Calculated properties

When HfCdN2 in R-3m, no. 166 ((0001) in-plane biaxial strain of -0.8%) is calculated with SCAN+rVV10, the cell volume per atom is 12.4 Å³ per atom. When Zr2CdN in R3m, no. 160 is calculated with PET-OMat-S (machine-learned potential), the cell volume per atom is 17.8 Å³ per atom. When TiCdCu2S4 in I-42m, no. 121 (uniaxially strained by -1.5% along [100]) is calculated with PET-OMat-S (machine-learned potential), the cell volume per atom is 20.4 Å³ per atom. When Hf2Ba3O7 in I4/mmm, no. 139 ((100) in-plane biaxial strain of -0.75%) is calculated with DFT-r2SCAN, the cell volume per atom is 15.7 Å³ per atom. When Mo2O2BrCl7 in P1, no. 1 is calculated with SevenNet-0+D3(BJ) (machine-learned potential), the cell volume per atom is 22.5 Å³ per atom. When Au2AgY in I4/mmm, no. 139 is calculated with DFT-PBEsol, the cell volume per atom is 19.5 Å³ per atom. We ran DFT-r2SCAN on Cd2Sn3O8 in C2/m (at 3 GPa) and found that its cell volume per atom is 13.2 Å³ per atom. When HgCd3STe3 in P3m1, no. 156 is calculated with Stillinger-Weber (force field), the cell volume per atom is 31.4 Å³ per atom. We ran DFT-PBEsol on TiNbCr4 in F-43m and found that its cell volume per atom is 13.2 Å³ per atom. We ran PET-MAD-S 1.6 (machine-learned potential) on In2PN in P3m1, no. 156 and found that its cell volume per atom is 20.2 Å³ per atom. We ran TPSS on Cd2Ni3W in P4/mmm, no. 123 and found that its cell volume per atom is 14.1 Å³ per atom. When GaRbGe in P6_3/mmc, no. 194 is calculated with DFT-HSE06, the cell volume per atom is 30.6 Å³ per atom.